TiTaB3 (Cmcm, orthorhombic), neutral V_Ta center, 50-site supercell by HSE06 hybrid DFT -> density of states N(E) averaged over approximately E_F ± 0.4 eV 0.172 states/eV per atom
InGa5Se5S (Cm, monoclinic), 2D slab, thickness 1 layer by HISS (remark: doubtful) -> m_e* 0.19 mₑ
Ti5Mo3 (Pmm2) by r2SCAN meta-GGA -> density of states N(E) averaged over approximately E_F ± 0.4 eV 1.344 states/eV per atom
CrSCl (P3m1), sheet, 3 layers by HLE17 -> largest on-site spin moment 3.426 μ_B